crystal & symmetry & system & theory & cell length a [Å] & unit-cell parameter b [Å] & lattice parameter c [Å] & D_calc [g/cc] & ⟨dNN⟩ [Å] \\
\hline
Cu2SiS2Te & Imm2 & at 12 GPa & DFT-HSE06 & 3.757 & 10.81 & 5.328 & 5.324 & 2.183 \\